Crystal  Symmetry  Case  Method  Remark  Result  measured
HfSiO4  I41/amd  +1% biaxial strain in the (001) plane  RS-DDH  -  calculated minimum direct band gap 8.316 eV  -
silver aluminum sulfide  R3m, rhombohedral  -  HSE06 hybrid DFT  -  calculated minimum direct band gap 2.814 eV; total-energy difference E − E_Ama2 -24.30 meV atom⁻¹  AgAlS2 (chalcopyrite, I-42d): band gap 3.13 eV
SeTe4Zn5  I-4, tetragonal  using the Zn5STe4 cell parameters  evGW0@r2SCAN  -  calculated minimum direct band gap 2.638 eV; 50th-percentile optical transition energy 5.844 eV  -
At2Hg  I-42d, tetragonal  -  HSE06 hybrid DFT  -  calculated minimum direct band gap 1.724 eV; orientationally averaged effective hole mass (harmonic average) 0.509 m_e; modulus of rigidity (Hill average) 3.21 GPa; modulus of elasticity (Hill average) 7.88 GPa; elastic stiffness c11 7.28 GPa; elastic stiffness c12 1.42 GPa  -
Cl6NiSr  R-3, rhombohedral  -  GGA-PBEsol  -  calculated minimum direct band gap 0.817 eV  -
AtBa2NaO6  Fm-3m, cubic  uniaxial [001] strain of -3.6%  WC  -  calculated minimum direct band gap 1.377 eV  -
sulfur  P3_221, trigonal  external pressure of 0.5 GPa  rev-vdW-DF2  -  calculated minimum direct band gap 1.853 eV  -
Ba2Bi2O7  C2/m  -  GW (G0W0 from r2SCAN)  -  calculated minimum direct band gap 3.162 eV  -
H2O6P2Zr  P-3m1, trigonal  biaxial ε_∥ = +0.8%, (0001) plane  rev-vdW-DF2  -  calculated minimum direct band gap 4.152 eV  -
Ag5Cl4H  I4/mmm, tetragonal  using the Na5HCl4 cell parameters  HSE06 hybrid DFT  -  calculated minimum direct band gap 2.321 eV  -
O3Sr2Zn  P-3m1, trigonal  using the Ca2ZnO3 cell parameters  PBEsol+D3(BJ)  -  calculated minimum direct band gap 3.317 eV  -
C20H16Br2  P-1, triclinic  biaxial ε_∥ = -0.8%, (001) plane  DFT-LDA  -  calculated minimum direct band gap 3.345 eV  -
CaHfO6Pb2  P4mm, tetragonal  using the BaHfPb2O6 cell parameters  mBJ  -  calculated minimum direct band gap 2.600 eV  -
Cd3SSe2  P3m1  -  evGW0@r2SCAN  -  calculated minimum direct band gap 1.571 eV  -
Cs2H2Te  C2/c, monoclinic  biaxial ε_∥ = +2%, (010) plane  HSE06 hybrid DFT  -  calculated minimum direct band gap 3.659 eV; elastic strain energy 1.038 meV atom⁻¹; average in-plane stress (tensile positive) 0.237 GPa  -
C6H2B2Cl2O4  P-1  -  DFT-LDA  -  calculated minimum direct band gap 3.551 eV  -
C2H6Hg  P2_1/c, monoclinic  external pressure of 0.5 GPa  HSE06+D3  -  calculated minimum direct band gap 5.353 eV  -
C8H9NSe  P-1, triclinic  +1.5% equibiaxial strain in (001), other strain components zero  HSEsol  -  calculated minimum direct band gap 2.917 eV  -
TiSnPtTe6  Cm  -  r2SCAN+rVV10  doubtful: the gap is so narrow that the bands may be crossed or inverted  calculated minimum direct band gap 0.331 eV  -
C6H7IO3  P1, triclinic  -  TPSSh  -  calculated minimum direct band gap 5.047 eV  -
kesterite Cu2CdSnSe4  I-4  -  HSE06 hybrid DFT  -  calculated minimum direct band gap 0.741 eV  Cu2CdSnSe4 (stannite, I-42m): band gap 0.94 eV (direct)
C6N6Te3  P2_1/m, monoclinic  -  rVV10  doubtful  calculated minimum direct band gap 0.384 eV  -
BiCa2O6Sc  Fm-3m, cubic  -  DD-RSH-CAM  -  calculated minimum direct band gap 5.257 eV  -
BaCs2F4  I4/mmm, tetragonal  using the Cs2SrF4 cell parameters  vdW-DF  -  calculated minimum direct band gap 5.494 eV  -